Simulation summary

We ran r²SCAN on ReTe2 [P63/mmc, #194] (remark: doubtful: it includes the strain energy of another functional's geometry) and found that its formation energy per atom is 0.16 eV per atom.
When ScNiZn [Cmcm, #63] is calculated with PBEsol, the lowest q = 0 optical phonon frequency ν_opt (minus sign if imaginary) is 116.8 1/cm.
When Cd2ZnSeTe2 [P3m1, #156] is calculated with PET-OMat-S+D3(BJ) (machine-learned potential) (remark: without LO-TO splitting), the maximum zone-center phonon frequency (no LO-TO splitting) is 211 1/cm.
We ran LDA on Co5Pt3SiGe3 [P3m1] and found that its net spin moment is 0.10 μ_B/atom.
We ran r²SCAN on Al2Cu [C2/m] (+1% biaxial strain in the (001) plane) and found that its distance from aluminum to the furthest atom in its first coordination sphere is 2.875 Å and its strain along the (001) plane normal is -0.910 %.
We ran PBE on ordered In0.75Ga0.25P [Cm, #8] and found that its hole effective mass mh* harmonically averaged over directions is 0.141 m_e.
We ran HSE06@PBE on a two-dimensional (2D) nanosheet of ordered GaSe0.75S0.25 (remark: doubtful) and found that its VBM depth below vacuum is 6.40 eV.
When a two-dimensional (2D) nanosheet of CaCdCl4 is calculated with revPBE+D3, the calculated Eg (direct) is 4.238 eV.